First-principles data

When Sc₃Te₂ in Pnma is calculated with r2SCAN, the average QTAIM charge of Sc is 1.20 e and the average QTAIM charge of Te is -1.80 e.
We ran r2SCAN+rVV10 on La₄GeSbN in Cmcm and found that its lanthanum 5d occupation number per atom is 1.9, its occupied La 5d band centre relative to E_F is -2.22 eV, its lanthanum 4f occupation number per atom is 0.2, its occupied La 4f band centre relative to E_F is -1.96 eV, its germanium 4s occupation number per atom is 1.4 and its occupied Ge 4s band centre relative to E_F is -7.81 eV.
When NbSeO5 in P1 is calculated with r2SCAN+rVV10, the volume per atom is 14 Å3/atom.
When Hf₃Fe₂In in P4/mmm is calculated with r2SCAN, the hafnium 5d occupation number per atom is 3.1, the occupied Hf 5d band centre relative to E_F is -2.26 eV, the iron 3d occupation number per atom is 6.9, the occupied Fe 3d band centre relative to E_F is -1.77 eV, the indium 5s occupation number per atom is 1.1 and the occupied In 5s band centre relative to E_F is -6.44 eV.